{"compound": "hexagonal NbSiC2", "space_group": "P6_3mc, No. 186", "system": "(10-10) slab, film thickness 11.0 Å", "method": "PBEsol", "density of states within about 0.2 eV of the Fermi level [states/eV per atom]": 0.338}
{"compound": "NbN", "system": "(11-20) film, about 9 Å thick, with Ta for the outermost Nb", "method": "PBE", "density of states within about 0.2 eV of the Fermi level [states/eV per atom]": 0.570}
{"compound": "RhAl3", "space_group": "P4/mmm", "system": "(110) surface, 10.1 Å film", "method": "PBE", "density of states within about 0.2 eV of the Fermi level [states/eV per atom]": 0.606}
{"compound": "WCoCuAl", "space_group": "P4mm", "system": "(110) surface, 7.9 Å film", "method": "r2SCAN+rVV10", "density of states within about 0.2 eV of the Fermi level [states/eV per atom]": 0.576, "spin polarisation near the Fermi level [%]": -22.69, "largest spin moment on one atom [μB]": 1.594}
{"compound": "PtSn2", "system": "slab cut parallel to the (111) plane, film thickness ~11 Å", "method": "WC", "density of states within about 0.2 eV of the Fermi level [states/eV per atom]": 0.412}
{"compound": "aluminum", "system": "slab cut parallel to the (111) plane, film thickness ~12 Å", "method": "LDA", "remark": "doubtful: the k-mesh, or the interpolation on it, may be too coarse", "density of states within about 0.2 eV of the Fermi level [states/eV per atom]": 0.462}
{"compound": "trigonal HfTi2N3", "space_group": "P-3m1, No. 164", "system": "(10-10) slab, film thickness 10.7 Å", "method": "PBE", "density of states within about 0.2 eV of the Fermi level [states/eV per atom]": 0.466}
{"compound": "fcc lithium metal", "method": "WC", "density of states within about 0.2 eV of the Fermi level [states/eV per atom]": 0.496, "mean Fermi velocity [10⁵ m/s]": 7.994}
{"compound": "CsCl-type ScAg", "method": "PBEsol", "density of states within about 0.2 eV of the Fermi level [states/eV per atom]": 0.867, "mean Fermi velocity [10⁵ m/s]": 4.266}
{"compound": "orthorhombic Mo2AsP", "space_group": "Pmc2_1, No. 26", "system": "(010) slab, film thickness 19.2 Å", "method": "LDA", "density of states within about 0.2 eV of the Fermi level [states/eV per atom]": 0.634}
{"compound": "monoclinic Ta4MoS10", "space_group": "Cm, No. 8", "system": "ultrathin sheet, 1 ML", "method": "LDA", "density of states within about 0.2 eV of the Fermi level [states/eV per atom]": 0.506}
{"compound": "trigonal HfZrCN", "space_group": "P3m1, No. 156", "system": "(11-20) slab, film thickness 9.6 Å", "method": "PBEsol", "density of states within about 0.2 eV of the Fermi level [states/eV per atom]": 0.452}
{"compound": "Nb3Te4", "space_group": "P63/m", "system": "(0001) surface, 7.3 Å film", "method": "PBE", "density of states within about 0.2 eV of the Fermi level [states/eV per atom]": 0.721}
{"compound": "NiAs-type chromium(II) selenide", "system": "(10-10) slab, film thickness 9.8 Å", "method": "BLYP", "remark": "not the ground state", "density of states within about 0.2 eV of the Fermi level [states/eV per atom]": 0.383, "spin polarisation near the Fermi level [%]": 65.93, "largest spin moment on one atom [μB]": 4.039}
{"compound": "rhombohedral Li4Ag2PbBi", "space_group": "R3m, No. 160", "system": "(11-20) slab, film thickness 11.8 Å", "method": "PBEsol", "remark": "doubtful", "density of states within about 0.2 eV of the Fermi level [states/eV per atom]": 0.263}
{"compound": "hexagonal niobium disilicide", "system": "(0001) slab, film thickness 8.8 Å", "method": "LDA", "density of states within about 0.2 eV of the Fermi level [states/eV per atom]": 0.782}
{"compound": "Ti3CN2", "space_group": "P-3m1", "system": "(10-10) surface, 10.5 Å film", "method": "PBE", "density of states within about 0.2 eV of the Fermi level [states/eV per atom]": 0.406}
{"compound": "bcc niobium metal", "system": "(110) slab, film thickness 4.7 Å", "method": "PW91", "density of states within about 0.2 eV of the Fermi level [states/eV per atom]": 1.410}
{"compound": "MoNiSi", "space_group": "F-43m", "system": "(110) surface, 3.9 Å film", "method": "BLYP", "remark": "doubtful", "density of states within about 0.2 eV of the Fermi level [states/eV per atom]": 0.634}
{"compound": "Mn2VSbTe5", "space_group": "P3m1", "method": "PBE+D3(BJ)", "density of states within about 0.2 eV of the Fermi level [states/eV per atom]": 0.638, "spin polarisation near the Fermi level [%]": 56.84, "largest spin moment on one atom [μB]": 4.080}
{"compound": "full-Heusler Co2ZrGa", "space_group": "Fm-3m, No. 225", "system": "(110) slab, film thickness 8.5 Å", "method": "PBEsol", "density of states within about 0.2 eV of the Fermi level [states/eV per atom]": 0.732, "largest spin moment on one atom [μB]": 0.000}
{"compound": "cubic palladium diselenide", "space_group": "Pa-3, No. 205", "system": "(001) slab, film thickness 6.2 Å", "method": "optB86b-vdW", "density of states within about 0.2 eV of the Fermi level [states/eV per atom]": 0.254}
{"compound": "body-centered tetragonal indium", "system": "(100) slab, film thickness 13.4 Å", "method": "LDA", "density of states within about 0.2 eV of the Fermi level [states/eV per atom]": 0.540}
{"compound": "orthorhombic Ta3CN2", "space_group": "Amm2, No. 38", "system": "(010) slab, film thickness 9.2 Å", "method": "PBE", "density of states within about 0.2 eV of the Fermi level [states/eV per atom]": 0.489}